With optB88-vdW//rev-vdW-DF2, we obtain for CH2C on Rh(100) (remark: the same calculation in rev-vdW-DF2 missed its lab check) a formation energy (against CH4(g) and H2(g)) of 1.50 eV. Calculations on a neutral silicon vacancy in RuSi (Pm-3m) with optB86b-vdW on r2SCAN geometries (remark: not checked against measurements) yield a formation energy (against bulk Si) of 0.60 eV. With r2SCAN meta-GGA, we obtain for interstitial H at the interfaces of SiO2 on both polar surfaces of Al0.25Ga0.75N (1.5 Å into the amorphous SiO2 from interface 1, the metal face, (0001), of Al0.25Ga0.75N against SiO2, bonded to 1 N at charge +1, bonded to 1 Al at charge -1, Fermi level at the VBM of Al0.25Ga0.75N, against H2 molecules) (remark: one site in one model; not checked against measurements) a formation energy (charge -1) of 2.50 eV. Calculations on interstitial oxygen close to the interface of SiO2 with the (1-100) face of 4H-SiC (1.8 Å into the 4H-SiC from interface 2, bonded to 1 C + 1 Si at charge +2, bonded to 3 Si at charge -2, Fermi level at the VBM of 4H-SiC, against O2 molecules) with HISS (remark: one site in one model; includes a wider rearrangement of the stack; the defect moves or rebonds away from this site; not checked against measurements) yield a formation energy (charge 0) of -1.49 eV. With RPBE//rev-vdW-DF2, we obtain for CH3CHOH adsorbed on Mo(110) precovered with 4.5 N(CH3)2 per nm² (1.12 nm² cell) (remark: the same calculation in rev-vdW-DF2 missed its lab check on clean surfaces; the layer rearranges into a higher form than its reference, and a lower one may exist) a formation energy (against CH4(g), H2O(g) and H2(g)) of 3.63 eV and a change in adsorption energy from the clean surface (positive if weaker) of 1.49 eV. With r2SCAN meta-GGA, we obtain for a missing Si atom close to the HfSiO4/Si(001) heterointerface (1.8 Å into the Si from interface 1, the upper (001) face of Si against HfSiO4, at a site bonded to 4 Si, Fermi level at the VBM of Si, against Si) (remark: one site in one model; the defect moves or rebonds away from this site; not checked against measurements) a formation energy (charge +1) of 2.48 eV. With optB88-vdW//rev-vdW-DF2, we obtain for CHOH adsorbed on Ru(0001) precovered with 5.9 O per nm² (1.02 nm² cell) (remark: the same calculation in rev-vdW-DF2 missed its lab check on clean surfaces) a formation energy (against CH4(g), H2O(g) and H2(g)) of 1.20 eV. Calculations on AlClI3 on Al-terminated Ni2Al3(10-11) with RPBE//rev-vdW-DF2 (remark: the same calculation in rev-vdW-DF2 missed its lab check; an adsorbate has partly split; some starts fell apart, so it may be short-lived) yield a formation energy (against Al(s), HCl(g), HI(g) and H2(g)) of -5.59 eV. Calculations on V_O near the interface of nitrided SiO2 on Si(001) (0.1 Å into the amorphous SiO2 from interface 1, at a site bonded to 2 Si, Fermi level at the VBM of Si, against O2 molecules) with HSE06 hybrid DFT (remark: one site in one model; not checked against measurements) yield a formation energy (charge 0) of 4.94 eV. Calculations on interstitial H near the SiO2/Si0.75Ge0.25(110) interface, with the Si0.75Ge0.25 strained to Si (2.2 Å into the Si0.75Ge0.25 from interface 1, bonded to 2 Si at charge +1, bonded to 1 Si at charge -1, Fermi level at the VBM of Si0.75Ge0.25, against H2 molecules) with HSE06 hybrid DFT (remark: one site in one model; not checked against measurements) yield a formation energy (charge +1) of 0.80 eV, a formation energy (charge 0) of 1.14 eV and a formation energy (charge -1) of 1.80 eV. With rev-vdW-DF2, we obtain for SiHI2 adsorbed on Si-terminated IrSi(011) (axes b < a < c) precovered with 8.9 Cl per nm² (1.57 nm² cell) (remark: this method missed its lab check on clean surfaces) a formation energy (against HI(g), SiH4(g) and H2(g)) of -2.39 eV. Calculations on CH2CC adsorbed on Al/Ru-terminated RuAl(110) with rev-vdW-DF2 (remark: this method missed its lab check) yield a formation energy (against CH4(g) and H2(g)) of 3.47 eV.